First-principles data

HSEsol predicts that antimony(III) selenide (space group Pnma) has a computed band gap of 1.2 eV. Measurements on it find a band gap of 1.18 eV (298 K).